Task: estimate the r2SCAN result for orthorhombic HfTi₂TaNbC₅ (space group No. 44).
Answer: computed bandgap 0.00 eV

Task: estimate the r2SCAN result for a neutral missing Sn atom (v_Sn) in triclinic K₈Sr₈PbSn₇HBr₂Cl₃₆F (space group No. 1).
Answer: total magnetic moment change ΔM upon vacancy formation 0.00 μB

Task: estimate the r²SCAN+rVV10 result for cubic CdTe₂ (space group No. 205).
Answer: E_b (hydrogenic donor) 9.9 meV, orbit radius of a donor electron in the hydrogenic model 34.1 angstrom and static dielectric constant for point-charge screening 21.1

Task: estimate the r2SCAN result for cubic Na₄Pd₇Ga₆ (space group No. 229).
Answer: net spin moment 0.00 μB/atom

Q: What does a search for surface states (r²SCAN+rVV10) give for tetragonal CdBeSe₂ (space group No. 122) (remark: may differ on a face or cut of like energy)?
A: The computed portion of the bandgap spanned by surface states is 0.00 eV, the computed band gap narrowing due to occupied surface states is 0.00 eV and the computed extent of unoccupied surface states into the band gap is 0.00 eV.

In the lab, W2N (Fm-3m) shows a formation enthalpy of -17 kcal/mol (298 K).
Task: estimate the r2SCAN result for hexagonal W₂N (ditungsten nitride) (space group No. 194).
Answer: E_f -0.23 eV per atom

Q: What does r2SCAN give for hexagonal FeIr₂Zn (space group No. 187)?
A: The average volume per atom is 13.6 A^3/atom.

Task: estimate the r2SCAN result for FeNi3Si2P10 (space group P-1).
Answer: modulus of rigidity (G) 101 GPa and Young's modulus 246 GPa

Task: estimate the r²SCAN, against HSE06's band edges result for substitutional Ni on the Cu site (Ni_Cu) in monoclinic Cu₂ZnSiTeS₃ (space group No. 8).
Answer: defect donor level below the conduction band edge 1.41 eV, depth of the deepest CTL from the closest band edge 0.43 eV and E_A − E_V of the dopant 1.49 eV

Task: estimate the HSE06 result for Nd2MgZnSb2O2 (space group P-4m2) (remark: 4f moments left out).
Answer: net spin moment 0.00 μB/atom

Task: estimate the r²SCAN+U+rVV10 result for LiCrF6 (space group R-3).
Answer: bulk modulus 27 GPa

Q: What does HSE06 give for Gd8Si4O19 (space group P21)?
A: The computed bandgap is 3.61 eV.

Q: What does PBEsol give for monoclinic Ti₂Te₃ (space group No. 8)?
A: The modulus of rigidity (G) is 38 GPa and the Young's modulus is 94 GPa.

Task: estimate the HSE06 (on a learned potential's structures, which DFT didn't relax again where its forces were small, with any size correction from that potential's own relaxations, and in HSE06's lattice) result for rhombohedral CdZn₆O₇ (space group No. 146) (ion: Cu, by: interstitial, directions: 1).
Answer: HSE06 migration barrier of interstitial Cu along the lowest-energy path 0.87 eV

Task: estimate the r²SCAN+rVV10 result for orthorhombic TiWTe₄ (space group No. 31).
Answer: average volume per atom 25.9 A^3/atom

Q: What does r2SCAN give for a neutral missing N atom (v_N) in monoclinic ZnGa₁₇N₁₈ (space group No. 8) (under nitrogen-rich conditions)?
A: The defect formation enthalpy ΔH_f is -0.74 eV.

Q: What does RPBE give for the (111) surface of Ni6Al2C (space group Fm-3m)?
A: The RPBE ΔE_ads(*H) is -0.80 eV.

Q: What does r2SCAN give for orthorhombic CsBaMnCrN₄ (space group No. 57)?
A: The average volume per atom is 17.4 A^3/atom.

Q: What does r²SCAN+U give for the (100) surface of NiNb2O6 (space group P42/mnm)?
A: The specific surface energy is 1.09 J/m².

Task: estimate the r2SCAN result for orthorhombic PdHg₃ (space group No. 63).
Answer: computed bandgap 0.00 eV

Task: estimate the DD-r²SCANH with spin-orbit coupling result for monoclinic ZnBeSi₂N₄ (space group No. 7).
Answer: computed bandgap 6.89 eV

Task: estimate the r²SCAN+rVV10 result for trigonal Zn₂In₂Se₅ (space group No. 164) (spin polarization neglected).
Answer: E_f -0.65 eV per atom

Task: estimate the r2SCAN result for tetragonal Ta₂IrAl₃ (space group No. 123).
Answer: E_f -0.53 eV per atom

Task: estimate the r2SCAN result for a neutral missing S atom (v_S) in monoclinic YCu₂ScS₄ (space group No. 11) (under sulfur-rich conditions).
Answer: defect formation enthalpy ΔH_f 3.31 eV